Computed values

* orthorhombic titanium orthosilicate in Cmmm: rigid-ion Morse (force field) lowest zone-center optical phonon frequency (negative if imaginary) 39.65 cm^-1
* monoclinic AgNCO in P21/m, uniaxially strained by -3% along [100]: rVV10 lowest zone-center optical phonon frequency (negative if imaginary) 38.17 cm^-1